Calculated properties

Calculations on Cu1 F2 O2 Pb1 Sr1 (space group Cmcm) with SevenNet-l3i5 (machine-learned potential) yield a formation energy of -2.1 eV per atom. With PET-OMAD-S (machine-learned potential), we obtain for Pd6 S1 Te5 (space group R32) a formation energy of -0.3 eV per atom. With HSE06, we obtain for Cu1 Hf4 Zn3 (space group P4/mmm) (remark: doubtful: it includes the strain energy of another functional's geometry) a formation energy of -0.1 eV per atom. Calculations on ordered MoS0.5Te0.25Se1.25 (space group Pm) with r²SCAN+rVV10 yield a formation energy of -0.8 eV per atom. With HSE06, we obtain for Sc3Zn4Sn2 (space group P-62m) a formation energy of -0.5 eV per atom. With LDA, we obtain for Ti8O15 (space group P-1) (remark: doubtful: it includes the strain energy of another functional's geometry) a formation energy of -3.5 eV per atom. In the lab, it shows a formation enthalpy of -7105 kJ/mol, or -3.2017 eV/atom (298 K). With r2SCAN, we obtain for Al1 Cu1 Mn1 Pt1 (space group F-43m) a formation energy of -0.6 eV per atom. With HSE06, we obtain for Ag4 Co4 Cu3 Ru1 (space group Cm) (remark: doubtful: it includes the strain energy of another functional's geometry) a formation energy of 0.2 eV per atom.